{"formula": "Sc4CNSe2", "sg": "P2/m", "case": "neutral C vacancy, 32-atom cell", "xc": "r2SCAN+SOC", "near-Fermi-level density of states (DOS, window half-width ≈ 0.4 eV) [states/eV per atom]": 0.339}
{"formula": "YSc6InN8", "sg": "P4/mmm", "case": "neutral Sc vacancy (site 2 of 3), 32-atom cell", "xc": "r2SCAN", "mean outward displacement of first-shell atoms from the defect site [Å]": 0.126, "largest displacement of a host atom [Å]": 0.131}
{"formula": "ZnMnBaF6", "sg": "P312, No. 149", "case": "neutral xenon interstitial, 27-atom host supercell", "xc": "CAM-B3LYP", "theoretical largest eigenvalue gap in the neighborhood of the Fermi level [eV]": 8.030, "theoretical occupied-unoccupied gap [eV]": 8.030, "M_tot per cell [μ_B]": 15, "maximum site-projected spin moment [μ_B]": 4.615}
{"formula": "ZrCu3NaTeSeS2", "sg": "Cm, No. 8", "xc": "r2SCAN", "remark": "doubtful: the cell and its end members may not have kept one structure", "energy relative to the composition-weighted average of NaCu3ZrSe2S2 and NaCu3ZrTe2S2 in their Cmm2 forms [meV per atom]": -7.577}
{"formula": "AlGa4Cu3La2", "sg": "P-4m2, No. 115", "case": "substitutional hafnium impurity at the lanthanum site, 1 in every 8 substituted", "xc": "HSE06", "near-Fermi-level density of states (DOS, window half-width ≈ 0.4 eV) [states/eV per atom]": 0.357}
{"formula": "Cu4AgTi3", "sg": "Pmm2, No. 25", "case": "substitutional indium impurity at the silver site, 1 in every 4 substituted", "xc": "HSE06", "near-Fermi-level density of states (DOS, window half-width ≈ 0.4 eV) [states/eV per atom]": 0.529}
{"formula": "LiCs2PO4", "sg": "Cmc2_1, No. 36", "case": "neutral lithium vacancy defect, 32-atom host supercell", "xc": "HSE06", "theoretical largest eigenvalue gap in the neighborhood of the Fermi level [eV]": 5.829, "theoretical occupied-unoccupied gap [eV]": 0.123, "M_tot per cell [μ_B]": 1, "maximum site-projected spin moment [μ_B]": 0.304}
{"formula": "(110)-oriented Al5Ag3 surface", "sg": "P4/mmm, No. 123", "case": "8.1 Å slab", "xc": "PBEsol", "vacuum work function [eV]": 4.29}
{"formula": "ZnCu3Ni4", "sg": "I4/mmm, No. 139", "xc": "PET-OMat-S (machine-learned potential)", "lowest optical phonon frequency at Γ (imaginary shown as negative) [1/cm]": 104.4}
{"formula": "Sn2AuPd3Sb6", "sg": "R-3, No. 148", "case": "neutral palladium self-interstitial, 24-atom host supercell", "xc": "LAK", "near-Fermi-level density of states (DOS, window half-width ≈ 0.4 eV) [states/eV per atom]": 0.380}
{"formula": "Ti2VGe2", "sg": "P4/mbm", "case": "(100) surface, 6.5 Å film", "xc": "PBEsol+DMFT", "largest long-lived d-shell local moment in the paramagnetic state [μ_B]": 2.050, "highest instantaneous on-site magnetic moment of the d electrons [μ_B]": 2.681}
{"formula": "W2VSnS8", "sg": "Imm2", "xc": "HSE06", "maximum site-projected spin moment [μ_B]": 1.444}
{"formula": "(010)-oriented V2CaO6 surface", "sg": "C2/c, No. 15", "case": "9.8 Å slab", "xc": "PBEsol", "ionisation energy [eV]": 7.81}
{"formula": "Ba3SiO5", "sg": "P-43m, No. 215", "case": "substitutional antimony impurity at the silicon site, 1 in every 4 substituted", "xc": "MACE-MPA-0 (machine-learned potential)", "substitution energy [eV]": 5.74}
{"formula": "PtSn2HfSe8", "case": "substitutional gallium impurity at the tin site (site 2 of 2) in a sheet, 1 in every 6 substituted", "xc": "PBEsol", "substitution energy [eV]": 0.43}
{"formula": "SrNa2O2", "sg": "P-3m1, No. 164", "xc": "LDA", "theoretical VBM–CBM gap [eV]": 2.65}
{"formula": "(001)-oriented RuCoP2 surface", "sg": "P2_1/m, No. 11", "case": "11.5 Å slab", "xc": "r2SCAN", "surface energy [J/m^2]": 1.71}
{"formula": "YIrAl4Si2", "sg": "P4/mmm", "case": "Zn substituting for Al, 1 in 16", "xc": "r2SCAN", "near-Fermi-level density of states (DOS, window half-width ≈ 0.4 eV) [states/eV per atom]": 0.278}
{"formula": "(101)-oriented YSrSe2F surface", "sg": "P4/nmm, No. 129", "case": "7.8 Å slab", "xc": "optB88-vdW", "E_vac − E_CBM [eV]": 2.93}
{"formula": "NiCuTi4", "sg": "P4/mmm, No. 123", "xc": "HSE06", "theoretical VBM–CBM gap [eV]": 0.00}
{"formula": "Sn6GeSi3", "sg": "R3m, No. 160", "case": "neutral tin vacancy defect (site 1 of 6), 30-atom simulation cell, with respect to the elemental phases", "xc": "TPSS", "remark": "doubtful: it includes the strain energy of another functional's geometry", "formation energy E_f [eV]": 2.30}
{"formula": "Y2CI2", "sg": "P-3m1, No. 164", "xc": "SevenNet-l3i5+D3(BJ) (machine-learned potential)", "cell volume per atom [Å3/atom]": 26.3}
{"formula": "Zn2Cd2STe3", "sg": "Pm, No. 6", "case": "substitutional aluminum impurity at the zinc site (next to 4 Te), 1 in every 8 substituted", "xc": "r2SCAN+SOC", "remark": "doubtful: it includes the strain energy of another functional's geometry", "substitution energy [eV]": 1.11}
{"formula": "KAuI4", "sg": "P21/c", "case": "(001) surface, 13.5 Å film", "xc": "HISS", "remark": "doubtful: it includes the strain energy of another functional's geometry", "surface energy [J/m^2]": 0.09}